Calculated properties

Within rev-vdW-DF2, ordered MoS0.25Te1.75 (P3m1) ((0001) plane strained biaxially by +1.2%) is found to have an energy relative to the unstrained cell of 3.260 meV/atom and a mean in-plane stress, positive in tension of 1.856 GPa. half-Heusler NiFeSb was studied in PET-OMat-S (machine-learned potential) (remark: not the ground state), where its formation energy equals 0.02 eV/atom. Within PBE, ordered Cd0.5Zn0.5O (P3m1) ((0001) plane strained biaxially by +4.5%) is found to have an energy relative to the unstrained cell of 22.69 meV/atom and a mean in-plane stress, positive in tension of 5.361 GPa. Within PET-OMAD-S+D3(BJ) (machine-learned potential), wurtzite CdSe (P63mc) (+3% uniaxial strain along [0001], other dimensions held) is found to have a lowest optical phonon at the zone centre (negative if imaginary) of 32.97 cm⁻¹. Within PET-MAD-S 1.6 (machine-learned potential), ordered Mg0.5Zn0.5Se (P-4m2) ((100) plane strained biaxially by +1%) is found to have a volume of 24.8 Å³/atom. Hf4Zr3C3N4 (I4mm) (-1% strain applied along the [100] axis) was studied in PBE, where its volume equals 12.2 Å³/atom. HfPtTe4 (P2/m) was studied in PBE+D3(BJ), where its mean distance from the Te site to its 3 nearest neighbours equals 2.807 Å. Within HSE06@PBE, InGaAl2O6 (R3) (-3% strain applied along the [11-20] axis) is found to have a calculated smallest direct gap of 4.823 eV.